First-principles data

[r2SCAN] scandium bismuth phosphide Sc7BiP5 (space group Cmcm, no. 63): nearest neighbours (Sc–P) = 2.55 Å, nearest neighbours (Sc–Bi) = 2.97 Å
[r2SCAN] Ba3LuB9O18 (space group P63/m, no. 176): distance to the next valence band = 0.00 eV
[r2SCAN+rVV10] ordered CuIn0.5Ga0.5TeSe (space group C2, no. 5): electron density of states mass = 0.062 m_e, effective density of conduction states at 300 K = 3.9e+17 per cm³, distance to the next conduction band = 1.30 eV, hole mass = 0.57 m_e, hole density of states mass = 0.95 m_e, effective density of valence states at 300 K = 2.3e+19 per cm³
[r2SCAN+rVV10] ScPSe3S (space group P-1, no. 2): gap slope with pressure = -83.9 meV/GPa, computed gap slope with log volume = 1.66 eV, computed least direct gap slope with log volume = 1.51 eV, hydrostatic bulk modulus = 19.8 GPa
[r2SCAN] CsK2FeH6 (space group I4/mmm): mean Bader basin volume (Cs) = 35.3 Å³, mean Bader basin volume (K) = 21.1 Å³, mean Bader basin volume (Fe) = 12.8 Å³, mean Bader basin volume (H) = 10.3 Å³
[r2SCAN] potassium lithium thallium fluoride KLi2TlF6 (space group R3, no. 146): nearest neighbours (Li–F) = 1.89 Å, nearest neighbours (Tl–F) = 2.16 Å, nearest neighbours (K–F) = 2.54 Å
[r2SCAN+U] In3UCl7 (space group Cm): net magnetic moment = 0.2 μB per atom
[r2SCAN] barium aluminum fluoride BaAlF6 (space group R-3m, no. 166): absorption of a small sphere in water (400 to 700 nm) = 2.4 μm²/μm³, absorption of a small sphere in water (700 to 1350 nm) = 14 μm²/μm³
[r2SCAN+rVV10] Zr5P2S4 (space group R-3m, no. 166): field gradient Vzz (P) = -0.07 ×10²¹ V/m², field gradient's asymmetry (P) = 0.00
[r2SCAN] intermetallic Fe4PdPt5 (space group P4/mmm, no. 123): volume = 14 Å³ per atom
[r2SCAN+rVV10] BaGaSb (space group P3m1): mean Bader basin volume (Ba) = 28.9 Å³, mean Bader basin volume (Ga) = 25.4 Å³, mean Bader basin volume (Sb) = 41.1 Å³
[r2SCAN] calcium yttrium palladium boride CaYPd8B2 (space group P6/mmm, no. 191): volume = 16 Å³ per atom
[r2SCAN] intermetallic LaMgPd (space group Pmma, no. 51): volume = 24 Å³ per atom
[r2SCAN] yttrium rhodium phosphide Y3Rh4P4 (space group Immm, no. 71): mean Bader basin volume (Y) = 13.7 Å³, mean Bader basin volume (Rh) = 16.9 Å³, mean Bader basin volume (P) = 18.0 Å³
[r2SCAN] intermetallic MgPd5Cu2 (space group I4/mmm, no. 139): states at the Fermi level per eV per atom of its element (Pd 4d) = 0.73, states at the Fermi level per eV per atom of its element (Cu 3d) = 0.15
[r2SCAN] intermetallic AgIn2Ga (space group P4/mmm, no. 123): bulk modulus = 58 GPa